First-principles data

Task: estimate the r2SCAN+rVV10 result for the reaction WCl5 → WCl4* + Cl* (dissociative adsorption) on bare α-Al2O3(0001) (1.37 nm² cell) (remark: charges from the smooth valence density).
Answer: atoms-in-molecules (Bader) charge on the reacting oxygen in the activated complex -1.48 e, atoms-in-molecules (Bader) charge on the reacting aluminum in the activated complex 2.46 e, atoms-in-molecules (Bader) charge on the reacting tungsten in the activated complex 2.38 e and atoms-in-molecules (Bader) charge on the reacting chlorine in the activated complex -0.76 e

Q: What does r2SCAN+rVV10 give for the reaction GaCH3(g) + H* → GaH(CH3)* (insertion in a surface bond) at a surface Si atom on hydrogen-covered silicon (111) surface (1.15 nm² simulation cell)?
A: The difference in zero-point energy between the transition state and the adsorbed state is -0.02 eV, the zero-point energy correction to the transition-state energy relative to the separated reactants is 0.03 eV, the ΔE_ZPE of adsorption, prior to reaction is 0.05 eV and the change in the product's energy relative to the separated reactants on including ZPE is 0.05 eV.

Task: estimate the rev-vdW-DF2 result for Si₂H₆ on F-covered, Si-terminated TiSi₂(111) (C54 phase, F coverage 15.4 nm⁻²) (periodic surface cell of 1.36 square nanometres) (remark: this method missed its lab check on clean surfaces; the surface itself rearranges; the layer rearranges into a lower form than its reference; it may split as it lands; the layer has a lower arrangement that the search missed; may include a further rebuilding of the surface).
Answer: ΔE_ads (negative for stable adsorption) -0.31 eV

Q: What does harmonic transition-state theory on optB88-vdW//rev-vdW-DF2 give for the reaction CH3CH(CH3)OH* → CH3CH(CH3)O* + H* on Mo(110) precovered with 4.5 N(CH3)2 per nm² (1.12 nm² cell) (remark: the same calculation in rev-vdW-DF2 missed its lab check on clean surfaces' barriers; the layer rearranges into a higher form than its reference, and a lower one may exist; any barrier to entering the layer is left out; may be too fast, as any rise to the separated fragments isn't counted)?
A: The log10(reaction probability per collision from the gas) at 300 °C, site blocking by the layer ignored is -3.9.

Task: estimate the r²SCAN result for Ag on Ga's site in zinc-blende GaAs (F-43m) (charge -2, atom: As with 3 Ga at 2.40 Å and 1 Ag at 2.51 Å, 2.5 Å from the defect).
Answer: ground-state Bader charge of As -0.59 e and Bader charge difference Δq of As (defective minus pristine crystal) 0.08 e

Q: What does ωB97M-V/C-PCM//B3LYP-D4 give for Si-H cleavage, SiH₂(GeH₃)-H cluster for SiGe, water assisted by NH₃, aqueous (extra explicit waters: 3, etchant: 1 M, mechanism: associative) (remark: this method missed its lab check)?
A: The relative Gibbs energy of the pre-reactive complex (25 °C, separated reactants as zero) is 41.1 kJ/mol, the G(TS1) − G(separated reactants) for Si–O bond formation with H transfer at 25 °C is 77.3 kJ/mol, the G(adduct intermediate) − G(separated reactants) at 25 °C is 57.8 kJ/mol, the Gibbs free energy of TS2 (Si–H bond cleavage with H transfer) relative to the separated reactants at 25 °C is 101.1 kJ/mol and the Gibbs energy ΔG of the post-reactive complex relative to the reactants at infinite separation (25 °C) is -27.5 kJ/mol.

Task: estimate the HSE result for an added N atom (bonded to 2 O at 1.22 to 1.25 Å and 1 Zn at 2.24 Å; 3.4 Å into the amorphous InGaZnO4 from the interface) at N on O's site with added H (charge +6; 3.7 Å into the amorphous InGaZnO4 from the interface) in a stack of amorphous Al2O3 on amorphous InGaZnO4 (remark: one small model of the interface; includes a wider rearrangement of the stack; an unsure alignment; atoms move off their sites).
Answer: q_N (IAO, ground state) 0.25 e

Task: estimate the HSE result for hydrogen interstitial (H_i) in a-In-Ga-Mg-O with In:Ga:Mg = 1:1:1 (mean value over the sites) (remark: a learned potential made the glass; not checked against measurements; leaves out levels buried in the valence band, so may be too shallow; some of its traps are shallow in r2SCAN, and may ionise in a larger cell).
Answer: filled Kohn-Sham defect level relative to the conduction band minimum, charge -1, as a hydroxyl beside two trapped electrons -1.33 eV

Task: estimate the r²SCAN result for an O atom (bonded to 1 Ga and 2 Zn; 3.27 Å from the defect) at an O vacancy holding one H (charge -1; as H on metal; the missing O was bonded to 1 Ga and 2 Zn; nearest metals Zn at 1.4 Å, Ga at 1.6 Å, Zn at 2.3 Å, Zn at 3.2 Å and Zn at 3.3 Å) in a-GaZnO (Ga:Zn = 1:2) (remark: not checked against measurements; a learned potential made the glass; metals trap two of the electrons, and in HSE06 such forms are almost never as stable as charge +1; without the cell's charged background, about 0.2 eV higher per unit of positive charge; with the core hole its sign may differ).
Answer: initial-state O 1s core-level binding energy shift relative to the O average in the defect-free film -0.87 eV and O 1s binding energy shift in the initial-state approximation, relative to the same atom without the defect -0.27 eV

Q: What does r²SCAN give for a freestanding 4.1-nm-thick (001)-oriented thin film of TaAs (I4₁md) (28-atomic-layer slab, asymmetrically terminated, topmost layer Ta) (remark: this method missed its lab check on elements' work functions; the relaxation wasn't fully converged; magnetic here, unlike the bulk, perhaps spuriously)?
A: The (Φ_top + Φ_bottom)/2 is 4.65 eV.

Task: estimate the HISS + transition-state theory with r2SCAN prefactors result for an O vacancy holding two H in amorphous In-Ga-Zn oxide (In:Ga:Zn = 3:2:1) (mean over sites) (remark: a learned potential made the glass; not checked against measurements; in r2SCAN it would probably ionise first at some sites).
Answer: log₁₀(k/s⁻¹), 2 M–H → M–H + hydroxyl via the lowest barrier, charge state 0, 100 °C -5.0, log₁₀(k/s⁻¹), 2 M–H → M–H + hydroxyl via the lowest barrier, charge state 0, 250 °C 0.1 and log₁₀(k/s⁻¹), 2 M–H → M–H + hydroxyl via the lowest barrier, charge state 0, 400 °C 3.0

Task: estimate the DD-PBE0 on HSE06 geometries result for Au_Sn in cassiterite (SnO₂) (charge -1, spin 1, about D2h symmetry, nucleus: Au with 6 O at 2.13 to 2.16 Å, part of the defect and with the most spin) (remark: transition-metal guests' couplings missed their lab check; the ground state is unsure; the orbital term is left out, and may be large).
Answer: isotropic hyperfine parameter a for ¹⁹⁷Au -142 MHz and gold-197 anisotropic hf parameter b (A∥ = a + 2b) -2.23 MHz